Computed values

hybrid DFT (HSE06) predicts that wurtzite Al<sub>0.67</sub>Sc<sub>0.33</sub>N with 2.08% Si on the cation sublattice and 2.08% C on the anion sublattice (cell and ions relaxed to zero stress, single Al<sub>31</sub>Sc<sub>16</sub>SiCN<sub>47</sub> SQS cell) (remark: the same calculation in r2SCAN+rVV10 missed its lab check) has a high-frequency dielectric constant perpendicular to the c axis of 4.79 and an electronic contribution-only relative permittivity ε<sub>∞</sub>,33, 3 ∥ c of 5.03.
DFT (PBEsol) predicts that (Mg, Zr)-codoped w-GaN with Mg on 16.7% and Zr on 16.7% of cation sites ((0001)-oriented film at 0% biaxial strain, single Ga<sub>32</sub>Mg<sub>8</sub>Zr<sub>8</sub>N<sub>48</sub> special quasirandom structure) (remark: the same calculation in r2SCAN+rVV10 missed its lab check) has a high-frequency dielectric constant perpendicular to the c axis of 6.28 and an electronic contribution-only relative permittivity ε<sub>∞</sub>,33, 3 ∥ c of 6.49.
DFT (PBEsol) predicts that (Ca, Ti)-codoped w-AlN with Ca on 16.7% and Ti on 16.7% of cation sites ((0001)-oriented film at 0% biaxial strain, single Al<sub>32</sub>Ca<sub>8</sub>Ti<sub>8</sub>N<sub>48</sub> special quasirandom structure) (remark: the same calculation in r2SCAN+rVV10 missed its lab check) has a high-frequency dielectric constant perpendicular to the c axis of 5.66 and an electronic contribution-only relative permittivity ε<sub>∞</sub>,33, 3 ∥ c of 5.90.
DFT (r2SCAN) gives (Li, Ga)-codoped w-ZnO with Li on 4.17% and Ga on 4.17% of cation sites (cell and ions relaxed to zero stress, single Zn<sub>44</sub>Li<sub>2</sub>Ga<sub>2</sub>O<sub>48</sub> SQS cell) (remark: the same calculation in r2SCAN+rVV10 missed its lab check) a high-frequency dielectric constant perpendicular to the c axis of 4.22 and an electronic contribution-only relative permittivity ε<sub>∞</sub>,33, 3 ∥ c of 4.28.